DFT results

r2SCAN+rVV10 gives RbVS₃ [Cmc2₁, orthorhombic] a magnitude of C_Q(V) of 3.18 MHz and a position of the highest-frequency peak in the vanadium NQR spectrum of 0.664 MHz. r2SCAN+U gives K₃NpBr₆ [P2₁/c, monoclinic] a magnetic moment per atom of 0.40 μ_B/atom. r²SCAN gives V₂FePt [P4/mmm, tetragonal] a rigidity modulus of 94.6 GPa, a tensile modulus of 248 GPa, a Poisson's ratio σ of 0.31, a density of 11.3 g/cc, a bulk modulus B of 217 GPa and a universal anisotropy index (5G_V/G_R + K_V/K_R − 6) of 1.4. r2SCAN+rVV10 predicts that C₁₂H₁₀Br₂CdN₄S₂ [C2/c, monoclinic] has a rigidity modulus of 7.9 GPa, a tensile modulus of 21.1 GPa, a Poisson's ratio σ of 0.34, a density of 2.39 g/cc, a bulk modulus B of 19.0 GPa and a universal anisotropy index (5G_V/G_R + K_V/K_R − 6) of 3.1.